First-principles data

orthorhombic BaCd2 [Imma, No. 74] by HLE17 -> density of states within about 0.4 eV of the Fermi level 0.845 states/eV per atom
cubic HfPdAuAl [F-43m, No. 216] by HISS -> volume 17.0 Å³ per atom
ScTiTaO6 [P-31c] by SevenNet-0 (machine-learned potential) -> bulk modulus 162 GPa
ZrTe2 [P63mc] by DFT-LDA -> density of states within about 0.2 eV of the Fermi level 0.334 states/eV per atom
Zr2PbB [R-3m], on the lattice of Zr2GaB by PBEsol+SOC -> density of states within about 0.2 eV of the Fermi level 0.376 states/eV per atom
tetragonal Sc2NbAs3 [I4/mmm, No. 139] by r²SCAN -> energy of formation -1.18 eV per atom
monoclinic Sr2MnO3 [C2/c, No. 15], +2% biaxial strain parallel to (001) by r²SCAN (remark: not the ground state) -> largest spin moment on one atom 4.292 μB, energy relative to the unstrained cell 5.041 meV/atom, mean in-plane stress, positive in tension 2.661 GPa
orthorhombic Sc3CuO [Cmcm, No. 63], uniaxial strain ε = +1% along [100] by r²SCAN -> lattice constant a 3.332 Å, lattice constant b 11.28 Å, lattice constant c 8.644 Å, density 4.386 g/cm³, mean distance to the nearest neighbour 2.354 Å, shortest distance from Sc to its first shell of neighbours 2.257 Å
rhombohedral W2CoIrSi2 [R-3m, No. 166] by HSE03 -> calculated band gap 0.00 eV
monoclinic YSc2AlN4 [C2/m, No. 12], +2% biaxial strain parallel to (010) by SCAN -> mean electron mass 0.34 electron masses
tetragonal CHN [I4mm], at 2 GPa by HSE06+D3 -> change in volume -17.71 %
monoclinic ReSn3S6Se2 [Pm, No. 6] by r2SCAN+rVV10 -> density of states within about 0.4 eV of the Fermi level 0.220 states/eV per atom, spin polarisation near the Fermi level 22.06 %, largest spin moment on one atom 1.253 μB
Ga2O3 [Pnma], +2.25% uniaxial strain along [100] by HSE06+D3(BJ) -> calculated smallest direct gap 3.444 eV [observed: unstrained Ga2O3 (β, C2/m): smallest direct gap = 4.9 eV (ARPES)]
tetragonal MoPt4 [I4/m, No. 87], +2.4% biaxial strain parallel to (001) by MN15-L -> density of states within about 0.2 eV of the Fermi level 0.828 states/eV per atom
orthorhombic PdPtSi2 [Pmc21, No. 26] by vdW-DF-C09 -> energy of formation -0.60 eV per atom
tetragonal PtCoGeSi [P4mm, No. 99], constrained to the PtTiGeSi lattice by GGA-PBEsol -> mean Fermi velocity 2.883 10⁵ m/s, largest spin moment on one atom 0.099 μB